First-principles data

clean Ru(0001), HfCl4 adsorbed on a full inhibitor layer of trimethylamine (bound by NMe3 → C3H8N* + ½ H2; 3.2 per nm²), less one molecule per cell,, 1.57 nm² cell
functional: r2SCAN+rVV10
remark: not checked against measurements
ΔE$_{ads}$ for the molecularly adsorbed state (negative = stable): -2.49 eV

O at the Σ3 [1-10] symmetric tilt grain boundary with (111) boundary plane in bcc Mo, 1.45 solute atoms per nm²
functional: GGA-PBEsol
remark: the same calculation in r2SCAN missed its lab check
lowest segregation energy E$_{seg}$,min with respect to the most stable solute site in bulk Mo (negative if bound): -2.56 eV

4H-silicon carbide [P6$_{3}$mc], migration of the zinc interstitial, path: the lowest for long-range travel within one plane, charge 0
functional: r2SCAN meta-GGA
remark: a rival form or path lies close; a doubtful electronic state; not checked against measurements
migration barrier at a hydrostatic volumetric strain of +1.5%: 0.866 eV
migration energy at -2% biaxial strain in the (001) plane: 0.709 eV
migration energy at +2% biaxial strain in the (001) plane: 0.921 eV
migration energy at -1% strain under uniaxial stress along [100], most favorable orientation: 0.822 eV

the gas-phase dissociative electron attachment e⁻ + CH2=CMeCOOMe → CH3C(CH2)C(O)OCH2 + H⁻, parent molecule: methyl methacrylate
functional: PBE0-D3(BJ)//ωB97X-D3(BJ)
remark: not checked against measurements; a structure keeps a stray imaginary mode
thermochemical reaction threshold ΔE(0 K): 3.43 eV

bare TiN(100), tricarbonyl(1,3-cyclohexadiene)ruthenium adsorbed on a full inhibitor layer of butylphosphonic acid (bound by BuPO3H2 → PC4H10O3* + ½ H2; 5.6 per nm²), less one molecule per cell,, 1.78 nm² cell
functional: transition-state theory on optB88-vdW//r2SCAN+rVV10
remark: not checked against measurements; with estimated vibrations
log10 of the first-order rate constant for molecular desorption in s⁻¹ at 150 °C: 10.3
log10 of the first-order rate constant for molecular desorption in s⁻¹ at 250 °C: 11.8
log10 of the first-order rate constant for molecular desorption in s⁻¹ at 350 °C: 12.8

H-terminated Si(001)-(2×1) with one subsurface Ge atom directly below the reaction site, reaction Si2H6(g) + H* → SiH3* + SiH4(g) (exchange with a surface group; the molecule's Si atom gives one of its own H atoms to the leaving group, and takes the surface's) at a surface Si atom, 2.36 nm² cell
functional: transition-state theory on r2SCAN+rVV10
remark: not checked against measurements
log10 of the reaction rate per free site in s⁻¹ from the gas at 1 Torr and 400 °C: -9.4
log10 of the reaction rate per free site in s⁻¹ from the gas at 1 Torr and 600 °C: -6.6
log10 of the reaction rate per free site in s⁻¹ from the gas at 1 Torr and 800 °C: -4.9
log10 of the reaction rate per free site in s⁻¹ from the gas at 1 Torr and 1000 °C: -3.6
log10 of the rate constant in s⁻¹ from the adsorbed state at 400 °C: -1.1
log10 of the rate constant in s⁻¹ from the adsorbed state at 600 °C: 2.1

gaseous NbCl2⁻, triplet, anion of: niobium dichloride
functional: r2SCAN-D4//ωB97X-D3(BJ)
remark: the singlet is spin-contaminated, so the true gap is probably about twice this; a ground state's spin is unsure
E$_{el}$(S = 0) − E$_{el}$(S = 1): -0.03 eV

pristine surface of amorphous InGaZnO$_{4}$, O atom (bonded to C; one of 5 alike) of intact adsorbed dicobalt hexacarbonyl tert-butylacetylene, coverage 0.86 per nm²
functional: HSE06 ΔSCF on r2SCAN+rVV10 geometries
remark: not checked against measurements; one small patch, and a learned potential made the glass; less sure, as electrons probably drifted into a level that the hole pulls down
core-level O 1s binding-energy shift (relative to O bonded to C in gaseous CCTBA): -0.02 eV

amorphous ternary In-Ga-O oxide, In:Ga = 1:5 by atom count
functional: r2SCAN meta-GGA
remark: a learned potential made the glass
fraction of In atoms with coordination number 4: 3 %
fraction of In atoms with coordination number 5: 39 %
fraction of In atoms with coordination number 6: 58 %

gas-phase dissociation AsMe2⁻ → AsMe + CH3⁻
functional: ωB97M-V//ωB97X-D3(BJ)
remark: not checked against measurements
energy of dissociation at 0 K: 3.15 eV

isolated Pd atom on substrate-free single-layer h-BN with a 21.8° misorientation tilt boundary of pentagons and heptagons having homonuclear N-N bonds
functional: rev-vdW-DF2 on r2SCAN+rVV10 geometries
remark: the same calculation in r2SCAN+rVV10 missed its lab check
binding energy at the most stable site, relative to the free atom (positive = bound): 1.21 eV
relative energy of the permeation transition state (reference: isolated atom): 1.75 eV
most favourable site energy, adatom on the perfect sheet taken as zero: -0.10 eV
E$_{TS}$ for penetration vs. adatom on the pristine sheet: 2.86 eV

[Zn(C$_{2}$H$_{8}$N$_{2}$)(H$_{2}$O)$_{4}$]²⁺ = [Zn(C$_{2}$H$_{8}$N$_{2}$)(OH)(H$_{2}$O)$_{2}$]⁺ + H$_{2}$O + H⁺ (aqueous), ligand, in any protonation state: ethylenediamine
functional: ωB97M-V/SMD//B3LYP-D4 with no outer waters and a literature proton hydration energy
remark: this method missed its lab check; the method's mean absolute error on like measurements is 4.1 log units
pK_a at 25 °C: 6.8
standard reaction free energy ΔG° at 25 °C: 38.5 kJ/mol

isolated neutral Ni–Xe atom pair, lowest electronic state found, classical scattering by the repulsive part of the potential, by centre-of-mass energy
functional: scalar-relativistic ωB97M-V
remark: not checked against measurements
diffusion cross section at 100 eV: 4.32 Å²
diffusion cross section at 300 eV: 2.79 Å²
diffusion cross section at 1000 eV: 1.56 Å²
diffusion cross section at 3000 eV: 0.824 Å²

gaseous SnCl3(OSiH3), name: trichloro(siloxo)tin
functional: B2GP-PLYP-D3(BJ)//ωB97X-D3(BJ)
remark: not checked against measurements
vertical ionization potential: 11.55 eV
vertical electron affinity: 1.13 eV
EA_ad: 2.40 eV
E(neutral) − E(anion) at the anion's equilibrium geometry: 3.75 eV

clean Ag(111), ordered monolayer of the thiol C11H24S (R-SH → RS* + ½ H2, R = undecyl), 3.97 molecules per nm², 2 per cell
functional: rev-vdW-DF2
remark: not checked against measurements; without the metal adatoms that real thiolates bind
grafting energy per molecule from the vapour onto the ungrafted surface (favourable when negative): -1.55 eV
reaction energy per unit area relative to the uncoated surface and gas-phase molecules (negative = favorable): -6.1 eV/nm²

amorphous Ga-Zn oxide (Ga:Zn = 1:2), O atom (bonded to 2 Ga and 1 Zn at 1.80 to 2.30 Å), defect-free, quenched sample 1
functional: r2SCAN with semicore states
remark: such values missed their lab check; a learned potential made the glass
¹⁷O quadrupole coupling constant (C_Q): -4.56 MHz

gas-phase reaction YCl3(NCMe) → YCl3 + MeCN, NCMe: acetonitrile
functional: ωB97M-V//PBE0-D3(BJ)
remark: not checked against measurements
DH_298 (bond dissociation enthalpy): 127.2 kJ/mol
ΔG$_{r}$ at 298 K and 1 bar: 91 kJ/mol
ΔG$_{r}$ at 500 K and 1 bar: 63 kJ/mol
ΔG$_{r}$ at 700 K and 1 bar: 36 kJ/mol

ligand redistribution TaF$_{5}$(g) + Al(C$_{2}$H$_{5}$)$_{3}$(g) → Ta(C$_{2}$H$_{5}$)F$_{4}$(g) + Al(C$_{2}$H$_{5}$)$_{2}$F(g)
functional: PW6B95-D3(BJ)//ωB97X-D3(BJ)
remark: not checked against measurements
Δ$_{r}$H(298 K): -46.9 kJ/mol

bixbyite indium oxide [Ia-3], substitutional chromium impurity at the indium site (CrIn), on the In site with 6 O neighbours at a mean 2.19 Å, net spin 2 μB at charge +1 and 3 μB at charge 0, in a metastable form at charge 0
functional: HISS
remark: this method missed its lab check
donor level (+/0) above E$_{v}$: 1.56 eV
donor level (+/0) below E$_{c}$: 1.98 eV

a-HfO$_{2}$ (6.7 OH/nm²), reaction SiMe2(tBu)(NMe2) → SiMe2(tBu)* + NMe2* (with further changes of bonds; SiMe2(tBu)(NMe2) = (tert-butyl)(dimethylamino)dimethylsilane), 1.19 nm² cell, gas at 10 Pa
functional: transition-state theory on r2SCAN+rVV10
remark: this method missed its lab check on sticking probabilities; a lower path may exist; one patch of a glass that a learned potential made; with estimated vibrations
log10 of the pre-exponential factor for the reaction from the adsorbed state in s⁻¹ at 250 °C: 11.0
log10 of the forward rate constant from the adsorbed state (s⁻¹) at 250 °C: -9.2

clean W(110), MoOCl4 adsorbed on a full inhibitor layer of ethanol (bound by EtOH → C2H5O* + ½ H2; 6.7 per nm²), 1.48 nm² cell, gas at 10 Pa
functional: transition-state theory on optB88-vdW//r2SCAN+rVV10
remark: not checked against measurements; each molecule is taken to wait as the bound ion; the adsorbed precursor is ionized, so this holds only at about one per cell; with estimated vibrations
log10(θ) at adsorption-desorption equilibrium for the intact molecule, 400 °C, reactions ignored: 0.0

a-SiO$_{2}$ (4.1 OH/nm²), C atom (in a molecule with no bond to the surface; bonded to H, 2 C and Mo; one of 12 alike) of intact adsorbed Mo(C6H6)2, coverage 0.69 per nm²
functional: r2SCAN+rVV10
remark: one small patch, and a learned potential made the glass; the surface is metastable, as it has a lower form
d_C-H: 1.08 Å
shortest C-C bond distance: 1.41 Å
longest C–C bond: 1.42 Å
d_C-Mo: 2.28 Å
Δz above the uppermost heavy atom of the adsorbate-free surface: 3.3 Å

surface step Ti(C$_{2}$H$_{5}$)Br$_{3}$* + H* → TiBr$_{3}$* + C$_{2}$H$_{6}$* on γ-TiAl(110) terminated by Al
functional: harmonic transition-state theory on RPBE//rev-vdW-DF2
remark: a much lower path may exist
common logarithm of the rate constant of the forward reaction in s⁻¹ per site, at 200 °C and unit coverages: 1.8
common logarithm of the rate constant of the forward reaction in s⁻¹ per site, at 300 °C and unit coverages: 3.9
common logarithm of the rate constant of the forward reaction in s⁻¹ per site, at 400 °C and unit coverages: 5.3

the gas-phase ion-pair formation e⁻ + GaHF → GaH⁺ + F⁻ + e⁻
functional: ωB97M-V//ωB97X-D3(BJ)
remark: not checked against measurements
thermochemical reaction threshold ΔE(0 K): 9.07 eV